{"formula": "CH₃Cl/Rh(100)", "xc": "rev-vdW-DF2", "nearest-neighbour Cl_ads–Rh_surf distance [Å]": 2.43, "longest C-H bond length in the adsorbate [Å]": 1.10, "internal C-Cl bond length of the adsorbate [Å]": 1.82}